Computed values

subsurface N interstitial at the Al-terminated θ-CuAl2(001) surface, 1.4 × 10¹⁴ N atoms/cm², most stable position down to a depth of 2.15 Å by BEEF-vdW on rescaled rev-vdW-DF2 geometries (remark: the same calculation in rev-vdW-DF2 missed its lab check on pure metals) → absorption energy (N taken from gaseous NH3 minus 3/2 H2, negative if exothermic) 0.37 eV, energy relative to N on the surface 0.88 eV
elementary step MoBr4* + * → MoBr3* + Br* on Mo(321) by rev-vdW-DF2 (remark: this method puts whole depositions too far uphill) → reaction energy (each species adsorbed separately) -0.30 eV
gas-phase dissociative electron attachment e⁻ + GeCl3(OPh) → GeCl2(OPh) + Cl⁻ by PBE0-D3(BJ)//ωB97X-D3(BJ) (remark: not checked against measurements) → thermochemical threshold energy at 0 K 0.26 eV
wurtzite GaN with Li on 16.7% of the cation sites and Nb on 16.7% of the cation sites, stress-free, one quasi-random Ga32Li8Nb8N48 cell by r2SCAN+rVV10 → volume per cation site 23.52 Å³, c/a ratio 1.574, mean internal parameter u 0.3881
hexagonal Al2Ag3La (space group P6/mmm, no. 191), crystal structure from r2SCAN by PBEsol + Boltzmann transport with a constant mean free path (remark: not checked against measurements) → transverse orbital magnetoresistance Δρ/ρ (averaged over three axes, with field times mean free path at 100 T nm) 1.9 %, transverse orbital magnetoresistance Δρ/ρ (averaged over three axes, with field times mean free path at 1000 T nm) 50 %, longitudinal orbital magnetoresistance Δρ/ρ (averaged over three axes, with field times mean free path at 100 T nm) 0.90 %, longitudinal orbital magnetoresistance Δρ/ρ (averaged over three axes, with field times mean free path at 1000 T nm) 18 %
product complex of the gas-phase reaction Si(CH3)2(N(CH3)2)2 + B(OH)(OSiH3)2 → Si(CH3)2(N(CH3)2)(OB(OSiH3)2) + HN(CH3)2, singlet; second reactant: a molecular model of boron's hydroxyl; surface modeled: silica by PW6B95-D3(BJ)//ωB97X-D3(BJ) (remark: not checked against measurements) → enthalpy at 298 K relative to the separated reactants -116.4 kJ/mol
bare Ru(0001) slab, reaction [C4H4S]* + Ru(tmm)(CO)3 → [C4H4S]Ru(tmm)(CO)2* + CO (Ru(tmm)(CO)3 = tricarbonyl(trimethylenemethane)ruthenium) at a full inhibitor layer of thiophene (bound by thiophene → C4H4S*; 2.5 per nm²), 1.57 nm² of surface per supercell by r2SCAN+rVV10 (remark: not checked against measurements) → reaction energy (from the separated reactants to the adsorbed products) -1.64 eV
the second transition state in the aqueous cleavage of the Si-O bond of SiF3-OSi(OSiH3)3 (a cluster model of SiO2) by H3PO4, 3 further explicit waters, etchant at 1 mol/L, associative path; at this point: H transfer by ωB97M-V/SMD//B3LYP-D4 → Si-O Wiberg bond order (bond to the leaving group) 0.45, intrinsic atomic orbital charge on the central Si 2.04 e, intrinsic atomic orbital charge on the leaving O -0.90 e